Calculated properties

Calculations on RbBrF2 (P6_3/mmc) (ε_biax = -2% in the (0001) plane) with HSE06 hybrid DFT (remark: without LO-TO splitting) yield a highest Γ-point phonon frequency of 514 cm⁻¹.

With HSE06 hybrid DFT, we obtain for K4ZnSb2 (R-3m) (ε_biax = +2% in the (10-10) plane) a computed bandgap energy of 1.36 eV.

With r2SCAN meta-GGA, we obtain for Ta3Li2 (I4/mmm) (in the Ta3Cu2 lattice) a lowest ω_opt(Γ) (< 0 if imaginary) of 90.20 cm⁻¹.

With r2SCAN+SOC, we obtain for SnGe (P-6m2) (-0.75% uniaxial strain along [0001]) a near-Fermi-level density of states (DOS, window half-width ≈ 0.2 eV) of 0.026 states/eV per atom, an energy relative to the unstrained structure of 0.609 meV/atom and a σ (uniaxial, tension positive) of -0.908 GPa.

With vdW-DF3-opt1, we obtain for 1T-HfSe2 (P-3m1) (+1.6% uniaxial deformation along [1-100], cell otherwise fixed) an energy relative to the unstrained structure of 2.293 meV/atom and a σ (uniaxial, tension positive) of 1.877 GPa.

With rVV10, we obtain for GaB2 (P6/mmm) a computed bandgap energy of 0.00 eV.

With DFT-LDA, we obtain for Ba2TlNbO6 (Fm-3m) (remark: doubtful: it includes the strain energy of another functional's geometry) a formation energy from the elements of -2.72 eV/atom.

Calculations on TiPd2 (I4/mmm) with MACE-MPA-0 (machine-learned potential) yield a lowest ω_opt(Γ) (< 0 if imaginary) of 116.6 cm⁻¹.

With optB86b-vdW, we obtain for BiSeCl (P6_3mc) a formation energy from the elements of -0.75 eV/atom.

Calculations on Sc4SbAs3 (Pm-3m) with DFT (PBEsol) yield a polycrystalline shear wave velocity of 3.102 km/s and a θD from elastic constants of 371.3 K.

With HSE06 hybrid DFT, we obtain for SrPdO3 (C2/m) (ε_biax = -1% in the (010) plane) a computed Eg (direct) of 3.485 eV.

With WC, we obtain for Co4HfV3 (Im-3m) (remark: doubtful: it includes the strain energy of another functional's geometry) an E_mix (ref. CoV and CoHf, both Pm-3m) of 65.55 meV/atom.